Calculated properties

[r²SCAN ΔSCF] low-density a-InGaZnO₄ model with ρ = 4.75 g·cm⁻³, O atom (neighbours Ga at 1.92 Å (which has 4 O), In at 2.04 Å (5 O), In at 2.08 Å (4 O); 2.49 Å from the defect) at an O vacancy holding one H (charge -1; as H on metal; the missing O was bonded to 1 In, 1 Ga and 2 Zn; nearest metals Zn at 1.7 Å, Ga at 2.0 Å, Zn at 2.3 Å, In at 2.5 Å and Zn at 3.2 Å) (remark: not checked against measurements; a learned potential made the glass; it may ionize in a larger cell; metals trap two of the electrons, and in HSE06 such forms are almost never as stable as charge +1; without the cell's charged background, about 0.2 eV higher per unit of positive charge): O 1s BE shift vs. mean O BE of the defect-free film = -0.26 eV